Calculated properties

Formula & Space group & Theory & Result \\
\hline
trigonal ordered Cd₀.₇₅Hg₀.₂₅S₀.₅Se₀.₅ & P3m1, #156 & MACE-MPA-0 (machine-learned potential) & cell volume per atom 28.4 Å³ per atom \\
rhombohedral ordered AlP₀.₂₅As₀.₇₅ & R3m, #160 & GFN1-xTB (tight binding) & Voigt–Reuss–Hill shear modulus 30.15 GPa; isotropic Young's modulus in the Voigt–Reuss–Hill (VRH) scheme 78.79 GPa; C11 115.9 GPa; C12 47.81 GPa; C13 39.82 GPa; C33 123.7 GPa \\